1. hexagonal BaCr2ReO6 [P6322, No. 182]: PBEsol with spin-orbit coupling, self-consistent MAE per unit volume K from self-consistent PBEsol calculations 11.63 MJ/m³, self-consistent PBEsol magnetocrystalline anisotropy energy per magnetic atom 3.514 meV
2. FePt2 [I4/mmm]: PBEsol with spin-orbit coupling, self-consistent MAE per unit volume K from self-consistent PBEsol calculations 11.03 MJ/m³, self-consistent PBEsol magnetocrystalline anisotropy energy per magnetic atom 2.969 meV